With r²SCAN, we obtain for Cu₃NbO₄ (No. 121) a Re(ε) at 633 nm of 11 and an Im(ε) at 633 nm of 1.6. With r²SCAN, we obtain for Sc₂RuGaC (No. 123) a Re(ε) at 633 nm of -0.59 and an Im(ε) at 633 nm of 20. With r²SCAN, we obtain for MgZrRh (No. 62) a Re(ε) at 633 nm of 0.05 and an Im(ε) at 633 nm of 19. With r²SCAN, we obtain for TiTaAlC (No. 187) a Re(ε) at 633 nm of 3.3 and an Im(ε) at 633 nm of 15. Calculations on Sr₃Cu₃Zn₂ (No. 63) with r²SCAN yield a Re(ε) at 633 nm of -9.7 and an Im(ε) at 633 nm of 9.8. With r²SCAN, we obtain for FeNiPt4 (Cmmm) a Re(ε) at 633 nm of -15 and an Im(ε) at 633 nm of 31. Calculations on Ba₂Pt₇Al₁₂ (No. 174) with r²SCAN yield a Re(ε) at 633 nm of -2.5 and an Im(ε) at 633 nm of 17. With r²SCAN, we obtain for Zr₆AuBi (No. 200) a Re(ε) at 633 nm of -16 and an Im(ε) at 633 nm of 21.